Simulation summary

crystal  symmetry  case  functional  remark  surface energy γ [J/m²]
CsTeSe3  P21/c  (10-1) surface  r2SCAN+rVV10  -  0.31
DyMoO4Br  P-1  (-111) surface plane  r2SCAN meta-GGA  perhaps lowered by a distortion  0.48
Dy2O3  P-3m1  (01-12) surface plane  r2SCAN+rVV10  -  1.47
Hf3Cu4Ga4  Immm  (001) surface plane  r2SCAN meta-GGA  -  2.02